Calculated properties

3C-SiC (F-43m) with Zn on 1.56% of the C sites (7.6×10²⁰ cm⁻³), periodic array of neutral dopants, at the undoped r2SCAN lattice, no spin-orbit coupling / LAK on r2SCAN geometries (remark: not checked against measurements) / calculated mean energy of the majority-spin Zn p level in the gap (above the valence band edge) 1.31 eV / calculated bottom of the majority-spin Zn p level in the gap (above the valence band edge) 0.98 eV / calculated top of the majority-spin Zn p level in the gap (above the valence band edge) 1.56 eV / filling of the majority-spin Zn p level in the gap 100 % / share on Zn of the majority-spin Zn p level in the gap 29 %